Simulation summary

BaSn₂ [P6/mmm, #191] / PBEsol / density of states within about 0.2 eV of the Fermi energy 0.486 states/eV per atom / elastic stiffness coefficient c11 51.84 GPa / elastic stiffness coefficient c12 54.29 GPa / elastic stiffness coefficient c13 14.07 GPa / elastic stiffness coefficient c33 40.96 GPa / elastic stiffness coefficient c44 20.19 GPa
PtAg₃ [Pm3̄m, #221], shear strain of +1.2% between the [001] and [110] directions / r2SCAN / density of states within about 0.2 eV of the Fermi energy 0.255 states/eV per atom / avg. Fermi velocity v_F 9.436 10⁵ m/s / strain energy per atom 0.343 meV/atom / shearing stress (τ) 0.618 GPa
ordered PdGe₀.₅Si₀.₅ [P2₁, #4] / r2SCAN / density of states within about 0.2 eV of the Fermi energy 0.268 states/eV per atom
MgCu₄Sn [F4̄3m, #216], uniaxial strain ε = -2.25% along [001] / PBEsol / density of states within about 0.2 eV of the Fermi energy 0.151 states/eV per atom / strain energy per atom 3.274 meV/atom / uniaxial stress σ (positive in tension) -3.181 GPa
Ta7Co [Pm-3], +1.5% biaxial strain in the (001) plane / r2SCAN / density of states within about 0.2 eV of the Fermi energy 0.914 states/eV per atom / strain energy per atom 8.029 meV/atom / average in-plane normal stress (+ tensile, − compressive) 5.077 GPa
V₅In₄ [I4/mmm, #139] / optB88-vdW / density of states within about 0.2 eV of the Fermi energy 0.644 states/eV per atom
Zr₃AlO [Cmcm, #63], +1.5% biaxial strain parallel to (001), zero out-of-plane strain / LDA / density of states within about 0.2 eV of the Fermi energy 0.592 states/eV per atom
ordered Zr₀.₅Ti₀.₅Se₂ [P2/m, #10], -2% equibiaxial strain in (001) / r²SCAN+rVV10 / density of states within about 0.2 eV of the Fermi energy 0.117 states/eV per atom
BaAg₂As₂ [I4/mmm, #139] / r2SCAN / density of states within about 0.2 eV of the Fermi energy 0.338 states/eV per atom
Hf4Ru5Zn [P4/mmm] / optB88-vdW / density of states within about 0.2 eV of the Fermi energy 0.338 states/eV per atom
Mn3Si [Pm-3n] / rev-vdW-DF2 / density of states within about 0.2 eV of the Fermi energy 1.433 states/eV per atom / near-E_F spin polarization 31.46 % / largest local magnetic moment (spin contribution) 0.541 μ_B [observed: Mn3Si (Heusler type, Fm-3m): ordered moment 0.2 μB (for Mn, Mn II site, approximate)]
BaCaTaNbO₆ [F4̄3m, #216], uniaxial strain ε = +2% along [001] / optB88-vdW / density of states within about 0.2 eV of the Fermi energy 0.287 states/eV per atom / strain energy per atom 4.762 meV/atom / uniaxial stress σ (positive in tension) 5.670 GPa